Relaxed structures from a DFT study of Fe in place of Ga at the 180° domain wall on (21-30) in wurtzite GaN

They can include metastable forms and reference structures, such as a clean host or a free molecule. Learned potentials proposed many of the starting structures, and made any amorphous part.

The defect with the wall at one place (FeGa107N108, net moment 5 μB), relaxed in r2SCAN+rVV10:
216
Lattice="10.3488 0 0 0 8.4054 0 -0.0001 2.9988 28.1843" pbc="T T T"
N 2.779 0.243 0.391
N 7.953 0.243 0.392
Ga 4.755 0.26 0.399
Ga 9.929 0.26 0.4
N 0.191 2.031 0.744
Ga 2.167 2.012 0.745
N 5.365 2.031 0.743
Ga 7.342 2.013 0.745
N 2.774 5.656 1.441
N 7.948 5.656 1.441
Ga 4.754 5.661 1.452
Ga 9.928 5.661 1.453
Ga 2.146 7.442 1.749
Ga 7.32 7.442 1.749
N 0.206 7.451 1.762
N 5.38 7.451 1.761
N 2.789 2.65 2.456
Ga 4.731 2.648 2.451
N 7.964 2.65 2.457
Ga 9.906 2.649 2.451
N 0.203 4.442 2.804
Ga 2.146 4.447 2.794
N 5.377 4.442 2.804
Ga 7.32 4.447 2.794
N 2.784 8.051 3.49
Ga 4.731 8.055 3.497
N 7.958 8.051 3.49
Ga 9.906 8.055 3.497
N 0.197 1.448 3.841
Ga 2.146 1.444 3.841
N 5.372 1.448 3.841
Ga 7.32 1.444 3.841
N 2.785 5.046 4.532
Ga 4.732 5.046 4.537
N 7.959 5.046 4.532
Ga 9.906 5.046 4.537
N 0.197 6.848 4.877
Ga 2.148 6.848 4.875
N 5.372 6.848 4.876
Ga 7.322 6.848 4.875
N 2.785 2.046 5.575
Ga 4.735 2.045 5.576
N 7.959 2.046 5.575
Ga 9.909 2.045 5.576
N 0.197 3.848 5.919
Ga 2.145 3.847 5.914
N 5.372 3.848 5.919
Ga 7.319 3.847 5.914
N 2.785 7.445 6.61
Ga 4.733 7.45 6.61
N 7.959 7.445 6.61
Ga 9.908 7.45 6.609
N 0.197 0.842 6.961
Ga 2.144 0.839 6.954
N 5.371 0.842 6.961
Ga 7.319 0.839 6.954
N 2.79 4.452 7.647
N 7.964 4.452 7.647
Ga 4.733 4.446 7.657
Ga 9.907 4.447 7.657
N 0.202 6.244 7.994
Ga 2.144 6.245 8
N 5.376 6.243 7.994
Ga 7.318 6.245 8
N 2.793 1.442 8.69
N 7.968 1.442 8.69
Ga 4.733 1.451 8.702
Ga 9.907 1.451 8.702
N 0.187 3.237 9.009
Ga 2.167 3.232 8.998
N 5.361 3.237 9.01
Ga 7.341 3.232 8.998
N 2.778 6.862 9.707
Ga 4.755 6.881 9.706
N 7.952 6.863 9.707
Ga 9.929 6.881 9.705
Ga 2.167 8.633 10.052
Ga 7.342 8.634 10.052
N 0.192 8.65 10.059
N 5.366 8.651 10.06
N 2.233 3.843 10.842
N 7.407 3.844 10.843
Ga 0.257 3.86 10.85
Ga 5.432 3.86 10.85
Ga 2.845 5.613 11.195
N 4.821 5.632 11.193
Ga 8.019 5.613 11.195
N 9.995 5.632 11.191
Ga 0.258 9.262 11.903
N 2.238 9.257 11.893
Ga 5.433 9.262 11.904
N 7.412 9.257 11.893
Ga 2.866 2.637 12.2
N 4.806 2.647 12.213
Ga 8.041 2.638 12.201
N 9.98 2.647 12.212
Ga 5.455 6.25 12.9
Ga 0.281 6.25 12.897
N 2.223 6.251 12.906
N 7.397 6.251 12.906
Ga 2.866 8.047 13.246
Ga 8.04 8.048 13.246
N 4.809 8.042 13.256
N 9.984 8.042 13.254
Ga 0.28 3.25 13.947
N 2.228 3.246 13.941
Ga 5.455 3.25 13.948
N 7.402 3.246 13.941
Ga 2.866 5.044 14.291
N 4.814 5.049 14.29
Ga 8.041 5.045 14.292
N 9.989 5.05 14.286
Ga 0.28 8.646 14.987
N 2.228 8.646 14.984
Ga 5.454 8.647 14.989
N 7.402 8.646 14.984
Ga 2.864 2.043 15.326
N 4.814 2.043 15.328
Ga 8.039 2.044 15.327
N 9.989 2.041 15.325
Ga 0.278 5.648 16.02
N 2.227 5.647 16.023
Ga 5.452 5.647 16.023
N 7.4 5.648 16.022
Ga 2.865 7.448 16.371
N 4.813 7.447 16.372
Ga 8.039 7.448 16.37
N 9.988 7.447 16.371
Ga 0.278 2.642 17.06
N 2.227 2.643 17.061
Ga 5.452 2.643 17.063
N 7.4 2.642 17.063
Ga 2.866 4.444 17.407
N 4.816 4.445 17.408
Ga 8.035 4.444 17.408
N 9.982 4.44 17.392
Ga 0.278 8.05 18.103
N 2.227 8.048 18.105
Ga 5.452 8.048 18.105
N 7.4 8.047 18.103
N 9.989 9.852 18.449
Ga 2.864 9.85 18.45
N 4.813 9.849 18.451
Ga 8.04 9.848 18.45
Fe 0.275 5.045 19.144
N 2.239 5.045 19.143
Ga 5.448 5.045 19.144
N 7.399 5.045 19.144
Ga 2.866 6.85 19.492
N 4.816 6.848 19.492
Ga 8.035 6.848 19.492
N 9.982 6.864 19.495
Ga 0.277 10.444 20.186
N 2.227 10.447 20.185
Ga 5.452 10.447 20.185
N 7.401 10.446 20.184
Ga 2.866 3.842 20.532
N 4.816 3.843 20.532
Ga 8.036 3.842 20.531
N 9.982 3.832 20.545
Ga 0.278 7.447 21.229
N 2.227 7.447 21.226
Ga 5.452 7.447 21.227
N 7.4 7.446 21.227
Ga 2.865 9.248 21.573
N 4.814 9.248 21.573
Ga 8.041 9.247 21.572
N 9.989 9.247 21.577
Ga 0.278 4.443 22.269
N 2.227 4.444 22.264
Ga 5.452 4.444 22.266
N 7.4 4.445 22.265
Ga 2.865 6.245 22.611
N 4.814 6.245 22.612
Ga 8.039 6.245 22.612
N 9.989 6.244 22.613
Ga 0.277 9.849 23.311
N 2.227 9.848 23.308
Ga 5.451 9.848 23.308
N 7.402 9.848 23.307
Ga 2.867 3.244 23.648
Ga 8.042 3.244 23.647
N 4.815 3.245 23.652
N 9.989 3.245 23.657
Ga 0.278 6.848 24.345
N 2.227 6.843 24.344
Ga 5.453 6.847 24.344
N 7.402 6.843 24.345
Ga 2.868 8.642 24.688
N 4.815 8.646 24.694
Ga 8.042 8.642 24.687
N 9.99 8.646 24.695
Ga 0.279 3.845 25.392
N 2.223 3.85 25.381
Ga 5.453 3.844 25.389
N 7.396 3.849 25.38
Ga 2.868 5.642 25.735
N 4.81 5.641 25.729
Ga 8.042 5.642 25.735
N 9.984 5.641 25.73
N 2.219 9.245 26.423
N 7.393 9.245 26.423
Ga 0.279 9.255 26.436
Ga 5.454 9.255 26.435
Ga 2.846 11.036 26.732
N 4.825 11.041 26.743
Ga 8.02 11.036 26.732
N 10 11.04 26.745
Ga 0.257 6.279 27.441
N 2.234 6.26 27.442
Ga 5.432 6.279 27.44
N 7.408 6.26 27.442
Ga 2.845 8.032 27.785
N 4.82 8.049 27.793
Ga 8.019 8.032 27.785
N 9.994 8.049 27.794

The defect with the wall at one place (FeGa107N108, net moment 5 μB), relaxed in r2SCAN+rVV10:
216
Lattice="10.3488 0 0 0 8.4054 0 -0.0001 2.9988 28.1843" pbc="T T T"
N 2.781 0.243 0.392
N 7.955 0.243 0.392
Ga 4.756 0.26 0.4
Ga 9.931 0.259 0.399
N 0.193 2.031 0.741
Ga 2.169 2.013 0.744
N 5.367 2.031 0.743
Ga 7.343 2.012 0.744
N 2.776 5.656 1.442
N 7.95 5.656 1.442
Ga 4.756 5.661 1.454
Ga 9.93 5.661 1.453
Ga 2.147 7.442 1.75
Ga 7.322 7.442 1.75
N 0.208 7.451 1.761
N 5.382 7.451 1.762
Ga 4.733 2.649 2.45
Ga 9.907 2.649 2.447
N 2.791 2.65 2.455
N 7.965 2.65 2.455
N 0.204 4.441 2.803
Ga 2.148 4.447 2.796
N 5.379 4.441 2.805
Ga 7.322 4.447 2.795
N 2.786 8.051 3.491
Ga 4.733 8.054 3.498
N 7.96 8.051 3.49
Ga 9.908 8.055 3.497
N 0.199 1.449 3.835
Ga 2.147 1.444 3.841
N 5.374 1.448 3.84
Ga 7.322 1.444 3.84
N 2.786 5.046 4.533
Ga 4.734 5.047 4.538
N 7.961 5.045 4.534
Ga 9.908 5.045 4.536
N 0.199 6.845 4.874
Ga 2.149 6.848 4.876
N 5.374 6.848 4.877
Ga 7.324 6.848 4.875
N 2.788 2.047 5.572
Ga 4.736 2.046 5.572
N 7.961 2.046 5.572
Ga 9.91 2.047 5.569
N 0.2 3.847 5.92
Ga 2.149 3.847 5.92
N 5.375 3.847 5.921
Ga 7.324 3.847 5.92
N 2.788 7.446 6.612
Ga 4.736 7.447 6.612
N 7.961 7.448 6.611
Ga 9.91 7.447 6.609
N 0.206 0.839 6.941
Ga 2.153 0.843 6.957
N 5.372 0.844 6.958
Ga 7.322 0.843 6.956
N 2.788 4.447 7.653
Ga 4.736 4.447 7.654
N 7.961 4.447 7.654
Ga 9.91 4.449 7.653
Ga 2.148 6.247 7.999
N 5.375 6.248 8
Ga 7.324 6.249 8
N 0.199 6.251 7.998
N 2.788 1.444 8.693
Ga 4.739 1.444 8.693
N 7.949 1.444 8.693
Fe 9.913 1.444 8.693
Ga 2.153 3.247 9.041
N 5.372 3.247 9.042
Ga 7.322 3.249 9.041
N 0.206 3.264 9.045
N 2.787 6.845 9.733
Ga 4.736 6.846 9.734
N 7.961 6.846 9.735
Ga 9.911 6.843 9.735
N 0.206 8.637 10.094
Ga 2.152 8.647 10.081
N 5.372 8.647 10.082
Ga 7.322 8.647 10.082
N 2.788 3.846 10.776
Ga 4.736 3.846 10.776
N 7.961 3.846 10.775
Ga 9.91 3.846 10.778
N 0.199 5.646 11.127
Ga 2.147 5.647 11.121
N 5.374 5.647 11.123
Ga 7.323 5.647 11.122
N 2.788 9.25 11.814
Ga 4.736 9.248 11.815
N 7.961 9.248 11.814
Ga 9.91 9.248 11.818
N 0.199 2.643 12.163
Ga 2.148 2.644 12.161
N 5.374 2.644 12.161
Ga 7.323 2.644 12.161
N 2.786 6.247 12.856
Ga 4.737 6.247 12.858
N 7.961 6.247 12.857
Ga 9.911 6.248 12.86
N 0.199 8.05 13.206
Ga 2.146 8.049 13.196
N 5.373 8.05 13.201
Ga 7.321 8.048 13.197
N 2.786 3.243 13.894
Ga 4.735 3.247 13.893
N 7.961 3.242 13.894
Ga 9.91 3.247 13.894
N 0.198 5.045 14.245
Ga 2.146 5.042 14.237
N 5.373 5.045 14.244
Ga 7.32 5.041 14.237
Ga 4.735 8.649 14.939
Ga 9.909 8.649 14.942
N 2.791 8.654 14.929
N 7.965 8.654 14.93
N 0.203 2.041 15.28
Ga 2.146 2.042 15.284
N 5.378 2.04 15.278
Ga 7.32 2.042 15.284
N 2.795 5.645 15.972
N 7.969 5.644 15.973
Ga 4.734 5.654 15.984
Ga 9.909 5.654 15.985
N 0.188 7.44 16.294
Ga 2.168 7.435 16.281
N 5.363 7.44 16.292
Ga 7.342 7.435 16.281
N 2.78 2.66 16.991
Ga 4.756 2.678 16.989
N 7.954 2.66 16.991
Ga 9.931 2.678 16.99
N 0.194 4.448 17.343
Ga 2.169 4.431 17.335
N 5.368 4.448 17.342
Ga 7.343 4.431 17.335
N 2.235 8.046 18.125
N 7.409 8.046 18.125
Ga 0.259 8.063 18.134
Ga 5.433 8.063 18.133
Ga 2.846 9.816 18.479
N 4.823 9.834 18.477
Ga 8.021 9.816 18.479
N 9.997 9.834 18.478
Ga 0.26 5.059 19.187
N 2.24 5.054 19.175
Ga 5.434 5.059 19.186
N 7.414 5.054 19.175
Ga 2.868 6.84 19.483
N 4.808 6.849 19.495
Ga 8.043 6.84 19.483
N 9.982 6.849 19.496
Ga 0.282 10.452 20.185
N 2.224 10.453 20.19
Ga 5.457 10.452 20.184
N 7.399 10.453 20.19
Ga 2.868 3.845 20.528
N 4.811 3.84 20.538
Ga 8.042 3.845 20.528
N 9.985 3.84 20.538
N 2.23 7.449 21.224
N 7.404 7.449 21.224
Ga 0.282 7.453 21.231
Ga 5.457 7.453 21.231
Ga 2.868 9.247 21.575
Ga 8.042 9.247 21.575
N 4.816 9.251 21.575
N 9.991 9.251 21.575
Ga 0.282 4.444 22.271
N 2.229 4.444 22.265
Ga 5.456 4.444 22.271
N 7.403 4.444 22.265
Ga 2.866 6.246 22.608
N 4.816 6.246 22.61
Ga 8.04 6.246 22.608
N 9.991 6.246 22.61
Ga 0.279 9.849 23.31
N 2.229 9.849 23.308
Ga 5.453 9.849 23.31
N 7.403 9.849 23.308
Ga 2.869 3.245 23.648
Ga 8.043 3.245 23.648
N 4.816 3.246 23.653
N 9.991 3.246 23.653
Ga 0.28 6.848 24.343
N 2.229 6.843 24.344
Ga 5.455 6.848 24.343
N 7.403 6.843 24.344
Ga 2.87 8.642 24.688
N 4.817 8.646 24.695
Ga 8.044 8.642 24.688
N 9.991 8.646 24.695
Ga 0.281 3.845 25.391
N 2.224 3.85 25.381
Ga 5.455 3.845 25.391
N 7.398 3.85 25.381
Ga 2.87 5.643 25.734
N 4.812 5.642 25.728
Ga 8.044 5.643 25.734
N 9.986 5.642 25.728
N 2.22 9.245 26.424
N 7.395 9.245 26.424
Ga 0.281 9.255 26.436
Ga 5.455 9.255 26.436
Ga 2.847 11.036 26.732
N 4.827 11.041 26.744
Ga 8.021 11.036 26.732
N 10.001 11.04 26.743
Ga 0.259 6.279 27.439
N 2.236 6.261 27.441
Ga 5.433 6.279 27.439
N 7.41 6.261 27.441
Ga 2.846 8.032 27.786
N 4.822 8.049 27.794
Ga 8.021 8.032 27.786
N 9.996 8.049 27.793

The defect with the wall at one place (FeGa107N108, net moment 5 μB), relaxed in r2SCAN+rVV10:
216
Lattice="10.3488 0 0 0 8.4054 0 -0.0001 2.9988 28.1843" pbc="T T T"
N 2.78 0.243 0.39
N 7.954 0.243 0.39
Ga 4.755 0.26 0.397
Ga 9.93 0.26 0.397
N 0.192 2.031 0.742
Ga 2.168 2.012 0.744
N 5.366 2.031 0.742
Ga 7.342 2.012 0.744
N 2.775 5.656 1.44
N 7.949 5.656 1.44
Ga 4.755 5.661 1.451
Ga 9.929 5.661 1.451
Ga 2.146 7.442 1.747
Ga 7.321 7.442 1.748
N 0.207 7.451 1.76
N 5.381 7.451 1.76
Ga 4.732 2.648 2.449
Ga 9.906 2.648 2.449
N 2.79 2.65 2.455
N 7.964 2.65 2.455
N 0.203 4.442 2.801
Ga 2.147 4.447 2.792
N 5.378 4.441 2.802
Ga 7.321 4.447 2.792
N 2.785 8.051 3.488
Ga 4.732 8.055 3.495
N 7.959 8.051 3.488
Ga 9.906 8.055 3.495
N 0.198 1.448 3.839
Ga 2.147 1.443 3.84
N 5.373 1.448 3.84
Ga 7.321 1.444 3.84
N 2.785 5.046 4.53
Ga 4.733 5.046 4.535
N 7.96 5.046 4.53
Ga 9.907 5.046 4.534
N 0.198 6.848 4.875
Ga 2.149 6.848 4.873
N 5.373 6.848 4.875
Ga 7.323 6.848 4.873
N 2.786 2.045 5.573
Ga 4.736 2.045 5.575
N 7.96 2.045 5.573
Ga 9.91 2.045 5.574
N 0.198 3.847 5.916
Ga 2.146 3.847 5.912
N 5.373 3.847 5.918
Ga 7.32 3.847 5.912
N 2.785 7.445 6.608
Ga 4.734 7.45 6.608
N 7.96 7.445 6.609
Ga 9.909 7.45 6.608
N 0.197 0.842 6.96
Ga 2.145 0.839 6.952
N 5.372 0.842 6.96
Ga 7.32 0.839 6.953
N 2.791 4.452 7.645
N 7.965 4.452 7.646
Ga 4.734 4.446 7.655
Ga 9.908 4.447 7.653
N 0.203 6.243 7.992
Ga 2.145 6.244 7.998
N 5.377 6.243 7.993
Ga 7.319 6.245 7.999
N 2.795 1.441 8.688
N 7.969 1.442 8.689
Ga 4.734 1.451 8.701
Ga 9.908 1.451 8.701
N 0.19 3.238 9.003
Ga 2.168 3.232 8.995
N 5.362 3.237 9.008
Ga 7.342 3.233 8.997
N 2.779 6.861 9.706
Ga 4.755 6.88 9.705
N 7.953 6.862 9.706
Ga 9.929 6.88 9.703
Ga 2.169 8.632 10.05
N 0.195 8.648 10.055
N 5.367 8.65 10.059
Ga 7.342 8.633 10.052
N 2.233 3.843 10.84
N 7.405 3.845 10.841
Ga 0.258 3.862 10.844
Ga 5.431 3.861 10.848
Ga 2.844 5.613 11.195
N 4.82 5.632 11.193
Ga 8.019 5.614 11.195
N 9.996 5.632 11.192
Ga 0.259 9.26 11.9
N 2.239 9.256 11.89
Ga 5.432 9.26 11.903
N 7.41 9.255 11.893
Ga 2.867 2.636 12.196
N 4.807 2.646 12.21
Ga 8.037 2.636 12.197
N 9.973 2.641 12.191
Ga 5.455 6.25 12.9
Ga 0.281 6.252 12.898
N 2.223 6.251 12.906
N 7.396 6.251 12.905
Ga 2.865 8.049 13.247
Ga 8.041 8.047 13.247
N 4.808 8.043 13.256
N 9.984 8.046 13.254
Fe 0.277 3.248 13.946
N 2.238 3.245 13.941
Ga 5.451 3.249 13.948
N 7.401 3.245 13.941
Ga 2.866 5.047 14.293
Ga 8.037 5.046 14.293
N 4.816 5.05 14.292
N 9.983 5.066 14.295
Ga 0.28 8.643 14.99
N 2.227 8.645 14.986
Ga 5.454 8.646 14.99
N 7.401 8.644 14.985
Ga 2.864 2.042 15.33
N 4.816 2.042 15.331
Ga 8.034 2.042 15.329
N 9.983 2.032 15.344
Ga 0.279 5.646 16.029
N 2.228 5.646 16.025
Ga 5.452 5.646 16.026
N 7.401 5.646 16.026
Ga 2.865 7.447 16.373
N 4.814 7.447 16.374
Ga 8.041 7.447 16.372
N 9.989 7.445 16.378
Ga 0.278 2.643 17.069
N 2.227 2.642 17.065
Ga 5.452 2.643 17.066
N 7.401 2.644 17.065
Ga 2.865 4.444 17.411
N 4.814 4.444 17.412
Ga 8.039 4.444 17.411
N 9.989 4.444 17.413
Ga 0.278 8.048 18.108
N 2.228 8.047 18.106
Ga 5.453 8.047 18.106
N 7.402 8.047 18.105
Ga 2.865 9.848 18.452
N 4.815 9.848 18.452
Ga 8.04 9.848 18.451
N 9.989 9.848 18.457
Ga 0.278 5.045 19.146
N 2.227 5.045 19.144
Ga 5.453 5.045 19.145
N 7.402 5.045 19.144
Ga 2.865 6.846 19.492
N 4.815 6.846 19.492
Ga 8.04 6.846 19.492
N 9.989 6.846 19.493
Ga 0.279 10.449 20.189
N 2.228 10.448 20.186
Ga 5.453 10.448 20.186
N 7.402 10.448 20.185
Ga 2.866 3.845 20.53
N 4.815 3.844 20.53
Ga 8.04 3.844 20.53
N 9.989 3.845 20.532
Ga 0.278 7.447 21.226
N 2.228 7.447 21.225
Ga 5.453 7.447 21.225
N 7.402 7.447 21.225
Ga 2.866 9.248 21.572
N 4.815 9.248 21.572
Ga 8.04 9.248 21.572
N 9.989 9.248 21.574
Ga 0.278 4.444 22.265
N 2.227 4.445 22.263
Ga 5.452 4.444 22.264
N 7.402 4.445 22.263
Ga 2.866 6.245 22.611
N 4.815 6.245 22.611
Ga 8.04 6.245 22.611
N 9.989 6.245 22.611
Ga 0.277 9.848 23.309
N 2.228 9.848 23.306
Ga 5.451 9.848 23.308
N 7.402 9.848 23.306
Ga 2.868 3.244 23.645
N 4.815 3.245 23.65
Ga 8.042 3.244 23.646
N 9.989 3.245 23.65
Ga 0.279 6.848 24.343
N 2.228 6.843 24.344
Ga 5.453 6.847 24.343
N 7.402 6.843 24.343
Ga 2.868 8.642 24.686
N 4.815 8.646 24.693
Ga 8.043 8.642 24.686
N 9.99 8.646 24.694
Ga 0.279 3.844 25.388
N 2.222 3.849 25.378
Ga 5.453 3.844 25.388
N 7.397 3.849 25.378
Ga 2.868 5.642 25.733
N 4.81 5.641 25.727
Ga 8.043 5.642 25.733
N 9.985 5.641 25.728
N 2.219 9.245 26.422
N 7.393 9.245 26.422
Ga 0.28 9.255 26.434
Ga 5.454 9.254 26.434
Ga 2.846 11.036 26.73
N 4.825 11.041 26.741
Ga 8.02 11.036 26.73
N 10 11.041 26.741
Ga 0.258 6.279 27.439
N 2.234 6.26 27.44
Ga 5.432 6.279 27.438
N 7.409 6.26 27.44
Ga 2.845 8.032 27.784
N 4.82 8.048 27.791
Ga 8.019 8.032 27.784
N 9.995 8.048 27.791

The defect with the wall at one place (FeGa107N108, net moment 5 μB), relaxed in r2SCAN+rVV10:
216
Lattice="10.3488 0 0 0 8.4054 0 -0.0001 2.9988 28.1843" pbc="T T T"
N 2.78 0.243 0.39
N 7.954 0.243 0.39
Ga 4.755 0.259 0.398
Ga 9.93 0.26 0.397
N 0.192 2.031 0.741
Ga 2.168 2.012 0.743
N 5.366 2.031 0.741
Ga 7.342 2.013 0.743
N 2.775 5.656 1.44
N 7.949 5.656 1.44
Ga 4.755 5.661 1.451
Ga 9.929 5.661 1.451
Ga 2.146 7.442 1.748
Ga 7.32 7.442 1.748
N 0.207 7.451 1.76
N 5.381 7.451 1.76
Ga 4.732 2.649 2.448
Ga 9.906 2.649 2.447
N 2.79 2.65 2.454
N 7.964 2.65 2.454
N 0.203 4.442 2.802
Ga 2.147 4.447 2.793
N 5.378 4.442 2.803
Ga 7.321 4.447 2.793
N 2.785 8.05 3.489
Ga 4.732 8.054 3.496
N 7.959 8.05 3.489
Ga 9.906 8.054 3.495
N 0.198 1.448 3.836
Ga 2.147 1.443 3.837
N 5.373 1.448 3.837
Ga 7.321 1.444 3.838
N 2.785 5.046 4.531
Ga 4.733 5.047 4.536
N 7.959 5.046 4.531
Ga 9.907 5.047 4.535
N 0.198 6.848 4.876
Ga 2.149 6.848 4.874
N 5.373 6.849 4.877
Ga 7.323 6.849 4.874
N 2.786 2.046 5.569
Ga 4.735 2.045 5.571
N 7.96 2.046 5.569
Ga 9.909 2.045 5.57
N 0.199 3.845 5.916
Ga 2.148 3.846 5.917
N 5.373 3.845 5.918
Ga 7.322 3.847 5.917
N 2.785 7.448 6.611
Ga 4.736 7.448 6.614
N 7.96 7.448 6.611
Ga 9.911 7.448 6.613
N 0.198 0.845 6.955
Ga 2.146 0.844 6.951
N 5.373 0.845 6.956
Ga 7.32 0.844 6.952
N 2.786 4.443 7.65
Ga 4.734 4.448 7.65
Ga 9.908 4.448 7.646
N 7.96 4.444 7.65
N 0.198 6.245 7.997
Ga 2.145 6.242 7.992
N 5.372 6.246 7.999
Ga 7.319 6.243 7.992
N 2.791 1.449 8.684
Ga 4.734 1.444 8.694
N 7.965 1.45 8.685
Ga 9.909 1.444 8.694
N 0.203 3.241 9.028
Ga 2.145 3.242 9.039
N 5.377 3.241 9.034
Ga 7.319 3.243 9.04
N 2.794 6.844 9.728
N 7.968 6.846 9.728
Ga 4.733 6.854 9.74
Ga 9.908 6.854 9.738
N 0.19 8.638 10.043
Ga 2.169 8.634 10.035
N 5.362 8.641 10.048
Ga 7.342 8.637 10.037
N 2.779 3.86 10.747
Ga 4.755 3.879 10.745
N 7.951 3.863 10.747
Ga 9.926 3.88 10.736
N 0.191 5.648 11.097
Ga 2.167 5.63 11.091
N 5.365 5.649 11.099
Ga 7.341 5.634 11.091
N 2.234 9.246 11.879
N 7.408 9.247 11.882
Ga 0.259 9.261 11.885
Ga 5.432 9.263 11.889
Ga 2.845 2.61 12.233
N 4.824 2.63 12.232
Ga 8.017 2.613 12.234
N 9.996 2.626 12.215
Ga 0.258 6.262 12.941
N 2.237 6.255 12.932
Ga 5.432 6.26 12.943
N 7.411 6.255 12.931
Ga 2.866 8.041 13.24
Ga 8.042 8.041 13.24
N 9.981 8.054 13.25
N 4.805 8.05 13.252
Fe 0.278 3.247 13.941
N 2.236 3.247 13.948
Ga 5.452 3.247 13.941
N 7.396 3.248 13.948
Ga 2.866 5.048 14.287
N 4.811 5.042 14.296
Ga 8.037 5.048 14.287
N 9.977 5.06 14.3
Ga 0.281 8.648 14.989
N 2.228 8.647 14.982
N 7.402 8.647 14.981
Ga 5.455 8.651 14.989
Ga 2.867 2.039 15.336
N 4.817 2.045 15.334
Ga 8.036 2.04 15.335
N 9.982 2.033 15.347
Ga 0.281 5.645 16.033
N 2.228 5.644 16.026
Ga 5.454 5.645 16.031
N 7.401 5.644 16.027
Ga 2.864 7.447 16.369
N 4.814 7.447 16.37
Ga 8.04 7.447 16.368
N 9.99 7.446 16.374
Ga 0.279 2.643 17.07
N 2.228 2.643 17.067
Ga 5.452 2.644 17.067
N 7.401 2.645 17.067
Ga 2.865 4.445 17.412
N 4.814 4.444 17.413
Ga 8.04 4.445 17.412
N 9.989 4.444 17.414
Ga 0.278 8.048 18.107
N 2.228 8.047 18.104
Ga 5.453 8.047 18.104
N 7.402 8.047 18.103
Ga 2.865 9.847 18.453
N 4.815 9.848 18.453
Ga 8.04 9.848 18.452
N 9.989 9.848 18.458
Ga 0.278 5.045 19.147
N 2.227 5.045 19.145
Ga 5.453 5.045 19.146
N 7.402 5.045 19.145
Ga 2.865 6.846 19.491
N 4.815 6.846 19.491
Ga 8.04 6.847 19.49
N 9.989 6.846 19.492
Ga 0.279 10.448 20.189
N 2.228 10.448 20.186
Ga 5.453 10.448 20.186
N 7.402 10.448 20.186
Ga 2.866 3.844 20.53
N 4.815 3.844 20.531
Ga 8.04 3.844 20.53
N 9.989 3.845 20.532
Ga 0.278 7.447 21.225
N 2.228 7.447 21.224
Ga 5.453 7.447 21.224
N 7.402 7.447 21.224
Ga 2.866 9.247 21.572
N 4.815 9.248 21.573
Ga 8.04 9.248 21.572
N 9.989 9.248 21.575
Ga 0.278 4.444 22.265
N 2.227 4.445 22.263
Ga 5.452 4.444 22.264
N 7.402 4.445 22.263
Ga 2.866 6.245 22.61
N 4.815 6.245 22.61
Ga 8.04 6.245 22.61
N 9.989 6.245 22.611
Ga 0.277 9.848 23.309
N 2.228 9.848 23.307
Ga 5.451 9.848 23.308
N 7.402 9.848 23.306
Ga 2.868 3.244 23.646
N 4.815 3.245 23.65
Ga 8.042 3.244 23.646
N 9.989 3.245 23.651
Ga 0.279 6.847 24.342
N 2.228 6.843 24.343
Ga 5.453 6.847 24.342
N 7.402 6.843 24.343
Ga 2.868 8.642 24.687
N 4.816 8.646 24.694
Ga 8.043 8.642 24.686
N 9.99 8.645 24.694
Ga 0.279 3.844 25.388
N 2.223 3.849 25.379
Ga 5.453 3.844 25.388
N 7.397 3.849 25.379
Ga 2.868 5.642 25.733
N 4.811 5.641 25.727
Ga 8.043 5.642 25.733
N 9.985 5.641 25.727
N 2.219 9.245 26.422
N 7.393 9.245 26.422
Ga 0.28 9.254 26.434
Ga 5.454 9.254 26.434
Ga 2.846 11.036 26.73
N 4.825 11.041 26.741
Ga 8.02 11.036 26.73
N 10 11.041 26.741
Ga 0.258 6.279 27.438
N 2.234 6.26 27.44
Ga 5.432 6.279 27.438
N 7.409 6.26 27.44
Ga 2.845 8.032 27.784
N 4.821 8.048 27.792
Ga 8.019 8.032 27.784
N 9.995 8.048 27.792
